When tetragonal (P4mm) PbZr₀.₅Ti₀.₅O₃(001) sandwiched between short-circuited V(001) electrodes (17 cation planes thick, ending in (Zr,Ti)O2, ordered alloy, bcc V strained to fit the film, abrupt single-domain model, planes counted from the interface that the polarization points away from) is calculated with r²SCAN+rVV10 (remark: not checked against measurements; the electrode is strained by up to 5.3%), the out-of-plane polar displacement of cations relative to anions in cation layer 7 is 0.36 Å, the out-of-plane polar displacement of cations relative to anions in cation layer 8 is 0.48 Å, the out-of-plane polar displacement of cations relative to anions in cation layer 9 is 0.35 Å, the out-of-plane polar displacement of cations relative to anions in cation layer 10 is 0.47 Å, the out-of-plane polar displacement of cations relative to anions in cation layer 11 is 0.35 Å and the out-of-plane polar displacement of cations relative to anions in cation layer 12 is 0.47 Å. When a shorted capacitor of wurtzite Al0.67Sc0.33N (0001) between Rh-ended RhAl(001) electrodes (8 cation planes thick, ordered alloy with zigzag chains of the rarer cation, CsCl-type RhAl strained to fit the film, abrupt single-domain model, polarized from bottom to top, with one N moved from the film's outermost layer into the electrode at the bottom interface, one per 83 Å², neutral cell, planes counted from the interface that the polarization points away from) is calculated with r²SCAN+rVV10 (remark: not checked against measurements; the electrode is strained by up to 5.3%), the out-of-plane polar displacement of cations relative to anions in cation layer 7 is 0.46 Å and the out-of-plane polar displacement of cations relative to anions in cation layer 8 is 0.49 Å.